Simulation summary

| Formula | Theory | Remark | Result |
|---|---|---|---|
| amorphous indium tungsten aluminum silicon oxide (W/(In+W+Al+Si) = 0.17, Al/(In+W+Al+Si) = 0.15, Si/(In+W+Al+Si) = 0.12) | r2SCAN with HSE06's shift | a learned potential made the glass | calculated Tauc gap 3.759 eV; n(633 nm) 1.909 |
| a-Ge–Te–Se (27 at.% Ge, 40 at.% Te and 33 at.% Se) | r2SCAN with HSE06's shift | a learned potential made the glass; this method failed a lab check: Tauc gap, between like materials | calculated Tauc gap 0.910 eV |
| a-Ge–Sb–Te–Se (44 at.% Ge, 5 at.% Sb, 28 at.% Te and 23 at.% Se) | r2SCAN with HSE06's shift | a learned potential made the glass; this method failed a lab check: Tauc gap, between like materials | calculated Tauc gap 0.600 eV |
| amorphous silicon phosphorus boron aluminum oxide (P/(Si+P+B+Al) = 0.2, B/(Si+P+B+Al) = 0.09, Al/(Si+P+B+Al) = 0.07) | r2SCAN with HSE06's shift | a learned potential made the glass | calculated Tauc gap 7.587 eV; n(633 nm) 1.487 |
| amorphous hafnium aluminum silicon oxide (Al/(Hf+Al+Si) = 0.22, Si/(Hf+Al+Si) = 0.13) | r2SCAN with HSE06's shift | a learned potential made the glass | calculated Tauc gap 5.715 eV; n(633 nm) 1.943 |
| a-As–Se–S (30 at.% As, 39 at.% Se and 31 at.% S) | r2SCAN with HSE06's shift | a learned potential made the glass; this method failed a lab check: Tauc gap, between like materials | calculated Tauc gap 1.730 eV |
| a-Ge–Te–Se (40 at.% Ge, 45 at.% Te and 15 at.% Se) | r2SCAN with HSE06's shift | a learned potential made the glass; this method failed a lab check: Tauc gap, between like materials | calculated Tauc gap 0.502 eV |
| amorphous hafnium zirconium strontium aluminum oxide (Zr/(Hf+Zr+Sr+Al) = 0.27, Sr/(Hf+Zr+Sr+Al) = 0.23, Al/(Hf+Zr+Sr+Al) = 0.18) | r2SCAN with HSE06's shift | a learned potential made the glass | calculated Tauc gap 5.355 eV; n(633 nm) 1.948 |
| amorphous titanium silicon niobium oxide (Si/(Ti+Si+Nb) = 0.34, Nb/(Ti+Si+Nb) = 0.3) | r2SCAN with HSE06's shift | a learned potential made the glass | calculated Tauc gap 4.368 eV; n(633 nm) 1.965 |
| amorphous W-doped In2O3 (9 cation % W) | r2SCAN with HSE06's shift | a learned potential made the glass | calculated Tauc gap 2.617 eV; n(633 nm) 2.139 |
| a-AlBON (31.5 at.% Al, 11.1 at.% B, 44.8 at.% O and 12.6 at.% N) | r2SCAN with HSE06's shift | a learned potential made the glass | calculated Tauc gap 5.495 eV; n(633 nm) 1.726 |
| amorphous silicon strontium titanium boron oxide (Sr/(Si+Sr+Ti+B) = 0.31, Ti/(Si+Sr+Ti+B) = 0.11, B/(Si+Sr+Ti+B) = 0.06) | r2SCAN with HSE06's shift | a learned potential made the glass | calculated Tauc gap 4.539 eV; n(633 nm) 1.658 |